Simulation summary

Task: estimate the PBEsol result for α-GaN.
Answer: total (electronic + ionic) dielectric constant 10
In the lab, GaN (P63mc) shows a static permittivity of 9 (wurtzite).

Q: What does PBEsol give for LiNaO [Pnma]?
A: The total (electronic + ionic) dielectric constant is 11.